Simulation summary

Crystal; Symmetry; System; Functional; Remark; Result
Cs1 H5 Tl4; R-3m; -; DFT (PBEsol); -; density of states within about 0.2 eV of the Fermi level 0.139 states/eV per atom
I3 N3 W2; Pm; -; LDA+U; doubtful; density of states within about 0.2 eV of the Fermi level 0.463 states/eV per atom
As5 B1 Ga2 In2; R3m; -4.5% biaxial strain in the (0001) plane, other dimensions held; DFT (r2SCAN); -; "density of states within about 0.2 eV of the Fermi level 0.027 states/eV per atom; energy relative to the unstrained cell 52.06 meV/atom; mean in-plane stress, positive in tension -8.747 GPa"
Fe1 Lu4 Mg3; P4/mmm; on the lattice of Lu4FeZn3; DFT (PBEsol); -; "density of states within about 0.2 eV of the Fermi level 0.789 states/eV per atom; shear modulus (Hill average) 39.47 GPa; Young's modulus (Hill average) 104.2 GPa; elastic constant C11 136.0 GPa; elastic constant C12 76.26 GPa; elastic constant C13 84.75 GPa"
Al3 Cu2 Y1; P6/mmm; -; PBEsol+U; -; density of states within about 0.2 eV of the Fermi level 0.264 states/eV per atom
Ba1 Hf1 P2; P4/nmm; -; DFT (LDA); -; density of states within about 0.2 eV of the Fermi level 0.072 states/eV per atom
Cu5 La1; F-43m; -; LDA+SOC; -; density of states within about 0.2 eV of the Fermi level 0.465 states/eV per atom
FePtPdMn; I-4m2; -; DFT (r2SCAN); -; "density of states within about 0.2 eV of the Fermi level 0.378 states/eV per atom; mean Fermi velocity 4.427 10⁵ m/s; spin polarisation near the Fermi level 24.02 %; largest spin moment on one atom 3.824 μB"
Ti5WV4; P4/mmm; at 4 GPa; DFT (PBEsol); -; "density of states within about 0.2 eV of the Fermi level 1.984 states/eV per atom; shear modulus (Hill average) 28.33 GPa; Young's modulus (Hill average) 80.55 GPa; elastic constant C11 214.7 GPa; elastic constant C12 147.6 GPa; elastic constant C13 152.0 GPa"
YPd5Al4; P4/mmm; on the lattice of ScPd5Al4; DFT (PBEsol); doubtful; density of states within about 0.2 eV of the Fermi level 0.374 states/eV per atom
Br6 K2 Ta1; Fm-3m; -; PBEsol+SOC; -; density of states within about 0.2 eV of the Fermi level 0.824 states/eV per atom
TaNb3C2N2; P3m1; -; HSE12+SOC; -; density of states within about 0.2 eV of the Fermi level 0.370 states/eV per atom
Al4 N1 P2 Sb1; Pm; on the lattice of Ga4NP2Sb; hybrid DFT (HSE06); -; density of states within about 0.2 eV of the Fermi level 0.074 states/eV per atom
As2 Co2 Zr1; P-3m1; on the lattice of ZrCo2P2; DFT (PBEsol); doubtful: the average over energy may be far from the value at the Fermi level itself, and can even change the other way; density of states within about 0.2 eV of the Fermi level 0.809 states/eV per atom
Cd1 Hg1 Se2; P4/mmm; on the lattice of CdHgS2; MN12-L; -; "density of states within about 0.2 eV of the Fermi level 0.266 states/eV per atom; mean Fermi velocity 6.804 10⁵ m/s"
Ga5Au2SnSb; Imm2; -; DFT (LDA); -; density of states within about 0.2 eV of the Fermi level 0.436 states/eV per atom